DFT results

Cs2TlIn2 (I4/mmm, tetragonal)
functional: DFT-PBE
ΔH_f: -0.17 eV/atom

CuNiO2 (P4/mmm)
functional: r²SCAN+U
ΔH_f: -0.94 eV/atom

sodium hydroxide (P213, cubic)
functional: r²SCAN+rVV10
ΔH_f: -1.43 eV/atom
experiment: NaOH (α, Cmcm): formation enthalpy = -426.6 kJ/mol (298 K)

AgBa2TaO6 (Fm-3m)
functional: DFT (r2SCAN)
ΔH_f: -2.45 eV/atom

Y3ScH4 (P-43m, cubic)
functional: DFT (r2SCAN)
ΔH_f: -0.46 eV/atom

mercury telluride (I-43d, cubic)
functional: DFT (r2SCAN)
ΔH_f: -0.11 eV/atom
experiment: HgTe (cubic, F-43m): formation enthalpy = -32.2 kJ/mol (298 K)

Cr3Co2GeN (Fd-3m, cubic)
functional: DFT (LDA)
ΔH_f: -0.39 eV/atom

NaFe3Pd4 (Pmmm)
functional: DFT (r2SCAN)
ΔH_f: -0.04 eV/atom

NbReSi (Pnma, orthorhombic)
functional: DFT-PBE
ΔH_f: -0.43 eV/atom

Os9Al7 (Pm-3m, cubic)
functional: DFT (r2SCAN)
ΔH_f: -0.34 eV/atom

PdBeAs (F-43m)
functional: DFT (r2SCAN)
ΔH_f: -0.17 eV/atom

CoNi2B3 (Cmcm, orthorhombic)
functional: DFT (r2SCAN)
ΔH_f: -0.26 eV/atom